crystal  system  theory  remark  suppression of the phonon thermal conductivity at 300 K [%]  increase in inverse thermal conductivity at 300 K [m K/kW]
4H-SiC  S atom occupying a C lattice site (S_C), 4H polytype, hexagonal (h) C site, neutral, 1e20 defects/cm³, averaged over directions  r2SCAN + T-matrix and Boltzmann transport  this method missed its lab check  43  1.7